Computed values

r²SCAN gives BaZr6Pb intermetallic (space group Cmcm) a bulk modulus of 46 GPa. r²SCAN gives BeBaSiO2F4 (space group P21) a bulk modulus of 26 GPa. r²SCAN+rVV10 predicts that TiSi2N4 (space group P-3m1) has a bulk modulus of 129 GPa. r²SCAN+rVV10 gives Sn2BiTe (space group R-3m) a bulk modulus of 51 GPa. r²SCAN predicts that Y2HfS5 (space group Pbam) has a bulk modulus of 81 GPa. r²SCAN+rVV10 gives PrAsS (space group Pnma) a bulk modulus of 77 GPa. r²SCAN predicts that silver niobium sulfide (Ag2Nb13S24) (space group P3m1) has a bulk modulus of 59 GPa. r²SCAN+rVV10 predicts that BiLiTeSe (space group R3m) has a bulk modulus of 35 GPa.